{"compound": "C", "space_group": "Fd-3m", "experiment": "smallest direct gap = 7.3 eV (diamond, 298 K)", "method": "r2SCANh", "computed smallest direct gap [eV]": 6.69}